4H-SiC, Al incorporated on the Si sublattice next to Cl incorporated on the C sublattice, lowest-energy configuration for each charge state by DD-r²SCAN (remark: not checked against measurements) → defect relaxation volume in charge state +2 at E_F = E_VBM 12.4 Å^3, relaxation volume in charge state +2 with the Fermi level at the conduction band minimum 13.3 Å^3, change in formation energy per unit tensile biaxial strain in the (001) plane for charge state +2 with the Fermi level at the valence band maximum -462 meV/%, rate of change of formation energy with axial tensile strain, stress applied along [100] only, charge +2, electron chemical potential at the valence band maximum -184 meV/%
Si, Sb at a substitutional site next to Te at a substitutional site, lowest-energy configuration for each charge state by DD-r²SCAN → relaxation volume in charge state 0 22.4 Å^3, formation energy sensitivity to equibiaxial tensile strain in the (001) plane for the defect with charge 0, ∂E_form/∂ε -175 meV/%, strain derivative of the defect formation energy for uniaxial stress along [110] (tensile strain positive), charge state 0, minimum over defect orientations -98 meV/%, highest slope of formation energy vs. tensile strain among defect orientations, uniaxial stress along [110], charge 0 -66 meV/%
InP, Mg incorporated on the In sublattice next to a P vacancy defect, lowest-energy configuration for each charge state by DD-r²SCAN → defect relaxation volume in charge state +2 at E_F = E_VBM 21.5 Å^3, relaxation volume in charge state +2 with the Fermi level at the conduction band minimum 49.5 Å^3, change in formation energy per unit tensile biaxial strain in the (001) plane for charge state +2 with the Fermi level at the valence band maximum -87 meV/%, lowest slope of formation energy vs. tensile strain among defect orientations, uniaxial stress along [110], charge +2, Fermi level at the valence band maximum -51 meV/%, formation energy change per unit tensile strain under [110] uniaxial stress, highest value over orientations, q = +2, E_F at the valence band maximum -35 meV/%
baddeleyite-type HfO2, Ti incorporated on the Hf sublattice next to an O vacancy defect, lowest-energy configuration for each charge state by HSE06 (remark: not checked against measurements) → relaxation volume in charge state 0 -3.5 Å^3
zinc-blende GaP [F-43m], interstitial Ca, in the lowest form on its migration path by HSE06 (remark: not checked against measurements) → defect relaxation volume in charge state +2 at E_F = E_VBM 26.6 Å^3, relaxation volume in charge state +2 with the Fermi level at the conduction band minimum 20.2 Å^3
Nb [Im-3m], Li on Nb's site by r2SCAN (remark: the same calculation in PBEsol missed its lab check) → V_rel -2.7 Å^3, rate of change of formation energy with (110) in-plane biaxial tensile strain 14 meV/%, strain coefficient of the formation energy for uniaxial stress along [100], tension positive 9 meV/%
RuO2 [P4_2/mnm], interstitial P atom, most stable site, P next to 3 O, host Ru displaced off the lattice sites by r2SCAN (remark: run without spin, though r2SCAN would give the crystal moments; rough, from a coarse k-mesh) → V_rel 15.5 Å^3
monoclinic ZrO2 [P2_1/c], Ti incorporated on the Zr sublattice next to an O vacancy defect, lowest-energy configuration for each charge state by r2SCAN (remark: not checked against measurements) → defect relaxation volume in charge state +1 at E_F = E_VBM -5.0 Å^3, relaxation volume in charge state +1 with the Fermi level at the conduction band minimum -4.9 Å^3
GaAs, Re incorporated on the Ga sublattice, lowest-energy configuration for each charge state by DD-r²SCAN → relaxation volume in charge state 0 -0.6 Å^3, formation energy sensitivity to equibiaxial tensile strain in the (001) plane for the defect with charge 0, ∂E_form/∂ε 3 meV/%, strain coefficient of the formation energy for uniaxial stress along [110], tension positive, charge state q = 0 2 meV/%
bixbyite In2O3 [Ia-3], Mg on In's site next to Mo on In's site, in its lowest form at each charge by DD-r²SCAN (remark: not checked against measurements) → defect relaxation volume in charge state +1 at E_F = E_VBM -7.6 Å^3, relaxation volume in charge state +1 with the Fermi level at the conduction band minimum -1.9 Å^3
zircon-type ZrSiO4, Cl incorporated on the O sublattice next to an O vacancy defect, ground-state configuration along the migration path by PBEsol (remark: not checked against measurements) → defect relaxation volume in charge state +1 at E_F = E_VBM 5.0 Å^3, relaxation volume in charge state +1 with the Fermi level at the conduction band minimum 9.2 Å^3
C-type Y2O3, Hf incorporated on the Y sublattice next to interstitial O, lowest-energy configuration for each charge state by HSE06 (remark: not checked against measurements) → defect relaxation volume in charge state +1 at E_F = E_VBM 0.1 Å^3, relaxation volume in charge state +1 with the Fermi level at the conduction band minimum 4.7 Å^3, min. slope of formation energy vs. (001) biaxial tensile strain across orientational variants of the defect, q = +1, E_F = VBM -42 meV/%, upper bound over defect orientations of the formation energy change per unit tensile biaxial strain in the (001) plane, charge +1, Fermi level at VBM 34 meV/%, lowest slope of formation energy vs. tensile strain among defect orientations, uniaxial stress along [110], charge +1, Fermi level at the valence band maximum -62 meV/%, formation energy change per unit tensile strain under [110] uniaxial stress, highest value over orientations, q = +1, E_F at the valence band maximum 45 meV/%
alpha-Al2O3, Zn incorporated on the Al sublattice next to an Al vacancy defect, lowest-energy configuration for each charge state by HSE06 (remark: the spin is unsure; not checked against measurements) → defect relaxation volume in charge state -1 at E_F = E_VBM 9.3 Å^3, relaxation volume in charge state -1 with the Fermi level at the conduction band minimum 1.1 Å^3
GaN, Fe incorporated on the Ga sublattice next to Li incorporated on the Ga sublattice, lowest-energy configuration for each charge state by DD-r²SCAN (remark: not checked against measurements) → defect relaxation volume in charge state -1 at E_F = E_VBM 2.4 Å^3, relaxation volume in charge state -1 with the Fermi level at the conduction band minimum -3.6 Å^3, change in formation energy per unit tensile biaxial strain in the (001) plane for charge state -1 with the Fermi level at the valence band maximum -34 meV/%, lowest slope of formation energy vs. tensile strain among defect orientations, uniaxial stress along [100], charge -1, Fermi level at the valence band maximum -21 meV/%, formation energy change per unit tensile strain under [100] uniaxial stress, highest value over orientations, q = -1, E_F at the valence band maximum -7 meV/%
ordered Hf0.5Zr0.5O2 [Pc], Ta incorporated on the Hf sublattice next to a Zr vacancy defect, ordered alloy, lowest-energy configuration for each charge state by DD-r²SCAN (remark: not checked against measurements) → defect relaxation volume in charge state -4 at E_F = E_VBM 8.9 Å^3, relaxation volume in charge state -4 with the Fermi level at the conduction band minimum 0.2 Å^3
wurtzite AlN [P63mc], Be on Al's site next to a vacancy of N, in its lowest form at each charge by r2SCAN (remark: not checked against measurements) → relaxation volume in charge state 0 -4.8 Å^3, formation energy sensitivity to equibiaxial tensile strain in the (001) plane for the defect with charge 0, ∂E_form/∂ε 64 meV/%, strain derivative of the defect formation energy for uniaxial stress along [100] (tensile strain positive), charge state 0, minimum over defect orientations -1 meV/%, highest slope of formation energy vs. tensile strain among defect orientations, uniaxial stress along [100], charge 0 69 meV/%
ZnO, Pd incorporated on the Zn sublattice, lowest-energy configuration for each charge state by HSEsol (remark: not checked against measurements) → defect relaxation volume in charge state -1 at E_F = E_VBM 5.1 Å^3, relaxation volume in charge state -1 with the Fermi level at the conduction band minimum 2.7 Å^3, change in formation energy per unit tensile biaxial strain in the (001) plane for charge state -1 with the Fermi level at the valence band maximum -86 meV/%, lowest slope of formation energy vs. tensile strain among defect orientations, uniaxial stress along [100], charge -1, Fermi level at the valence band maximum -49 meV/%, formation energy change per unit tensile strain under [100] uniaxial stress, highest value over orientations, q = -1, E_F at the valence band maximum -10 meV/%
ZnSe, Li incorporated on the Zn sublattice next to a Se vacancy defect, lowest-energy configuration for each charge state by r2SCAN (remark: not checked against measurements) → defect relaxation volume in charge state -1 at E_F = E_VBM -19.6 Å^3, relaxation volume in charge state -1 with the Fermi level at the conduction band minimum -30.1 Å^3, min. slope of formation energy vs. (001) biaxial tensile strain across orientational variants of the defect, q = -1, E_F = VBM 48 meV/%, upper bound over defect orientations of the formation energy change per unit tensile biaxial strain in the (001) plane, charge -1, Fermi level at VBM 101 meV/%, lowest slope of formation energy vs. tensile strain among defect orientations, uniaxial stress along [110], charge -1, Fermi level at the valence band maximum 19 meV/%, formation energy change per unit tensile strain under [110] uniaxial stress, highest value over orientations, q = -1, E_F at the valence band maximum 82 meV/%
Al3Lu [Pm-3m], one extra Cl atom, on an Al site, having kicked out the Al atom by r2SCAN (remark: a host atom left its site as it relaxed) → point-defect relaxation volume from a 216-site supercell calculation 32.6 Å^3, d_min(defect–Al) 2.76 Å
alpha-quartz GeO2, N incorporated on the O sublattice next to Y incorporated on the Ge sublattice, lowest-energy configuration for each charge state by HSE06 (remark: the pair may not be bound; not checked against measurements) → defect relaxation volume in charge state -1 at E_F = E_VBM 28.4 Å^3, relaxation volume in charge state -1 with the Fermi level at the conduction band minimum 19.5 Å^3
rocksalt TaC [Fm-3m], Ni incorporated on the Ta sublattice next to a Ta vacancy defect, ground-state configuration along the migration path by RPBE (remark: a rival form or path lies close; not checked against measurements) → V_rel -3.0 Å^3
Ru2Al3 [I4/mmm], B migration by the interstitial mechanism, at the highest saddle for diffusion within the (001) plane, B next to 2 Ru and 3 Al, host Al displaced off the lattice sites by r2SCAN (remark: rough, from a coarse k-mesh) → V_rel 11.7 Å^3